First-principles data

Within DFT (r2SCAN), tetragonal Au4Cu4Ge [No. 139] is found to have a first-neighbor distance r(Cu–Cu) of 2.52 Å, a first-neighbor distance r(Au–Au) of 2.72 Å and a nearest-neighbour Au–Ge distance of 2.74 Å.
cubic AgHf4Te8 [No. 216] was studied in r2SCAN+rVV10, where its nearest-neighbour Ag–Te distance equals 2.68 Å and its nearest-neighbour Hf–Te distance equals 2.88 Å.
monoclinic Br4CeK [No. 12] was studied in r2SCAN+rVV10, where its nearest-neighbour Ce–Br distance equals 2.86 Å and its nearest-neighbour K–Br distance equals 3.26 Å.
Within DFT (r2SCAN), hexagonal In6Pd3Sr2 [No. 189] is found to have a nearest-neighbour Pd–In distance of 2.68 Å and a nearest-neighbour Sr–In distance of 3.41 Å.
Ca2NiAs2 [C2/m] was studied in DFT (r2SCAN), where its nearest-neighbour Ni–As distance equals 2.27 Å and its nearest-neighbour Ca–As distance equals 3.02 Å.
Within DFT (r2SCAN), tetragonal B2GeRu5Sc2 [No. 127] is found to have a nearest-neighbour Ru–B distance of 2.19 Å, a nearest-neighbour Ru–Ge distance of 2.57 Å and a nearest-neighbour Sc–B distance of 2.65 Å.
Within DFT (r2SCAN), tetragonal Ca2Mg5Y [No. 139] is found to have a first-neighbor distance r(Mg–Mg) of 3.21 Å, a nearest-neighbour Y–Mg distance of 3.21 Å and a nearest-neighbour Ca–Mg distance of 3.37 Å.
Nb2Fe3Ru [R-3m] was studied in DFT (r2SCAN), where its first-neighbor distance r(Fe–Fe) equals 2.44 Å, its nearest-neighbour Fe–Ru distance equals 2.50 Å and its nearest-neighbour Nb–Ru distance equals 2.86 Å.